## Fm-3m Al(111) on P42/mnm RuO2(100), fit 4
r2SCAN+rVV10 results
separation work: 5.38 J/m2
shortest nearest-neighbour distance across the interface: 1.71 angstrom
work function difference (film minus the substrate): -1.68 eV

## I4/mmm MoSi2(001) on P63/mmc MoS2(0001)
r2SCAN+rVV10 results
remark: this method failed a lab check: work of separation
separation work: 0.552 J/m2

## HfO2(010) (Pbca)/TaON(100) (P2_1/c)
r2SCAN+rVV10 results
separation work: 3.39 J/m2
shortest nearest-neighbour distance across the interface: 1.96 angstrom
interface dipole potential: -0.758 eV

## Ca3AsN(110) (Pnma)/YPO4(100) (I4_1/amd)
r2SCAN+rVV10 results
separation work: 0.792 J/m2
shortest nearest-neighbour distance across the interface: 2.32 angstrom
interface dipole potential: -0.574 eV